Calculated properties

amorphous InGaZnO4 of low density (5.53 g/cm³), In atom (bonded to 5 O; to 6 O without the defect; 2.22 Å from the defect) at an O vacancy (charge +2; the missing O was bonded to 2 In and 1 Zn; nearest metals In at 2.2 Å, In at 2.4 Å, Zn at 2.6 Å, Zn at 3.7 Å and Zn at 3.7 Å) by DFT-r2SCAN (remark: not checked against measurements; a learned potential made the glass; without the cell's charged background, about 0.2 eV higher per unit of positive charge; with the core hole its sign may differ) -> initial-state In 1s binding-energy shift (relative to its element's mean in the defect-free film) 0.39 eV, initial-state In 1s binding-energy shift (relative to the same atom without the defect) 0.58 eV